First-principles data

orthorhombic Sn$_{3}$HfO$_{8}$ (tin hafnium oxide) [No. 65], cell parameters taken from Sn$_{3}$GeO$_{8}$ | GGA-PBE (remark: without LO-TO splitting) | maximum zone-center phonon frequency (no LO-TO splitting) 806 cm⁻¹
tetragonal BaPbTi$_{2}$O$_{6}$ (barium lead titanium oxide) [No. 99] | GW (G0W0 from PBE) | calculated lowest direct bandgap 3.481 eV